At the HSE06+D3 level, BFCl2 in Cmcm, #63 shows a computed energy band gap of 7.06 eV.
According to HSEsol, AgTaO3 in R-3c, #167 has a computed energy band gap of 3.23 eV.